First-principles data

Sc6TeO12 in R-3 / r2SCAN meta-GGA / E_f -3.38 eV atom⁻¹
Mg4Nb4FeRu3Ni4 in P-43m / SG4 / V/N 14.2 Å^3/atom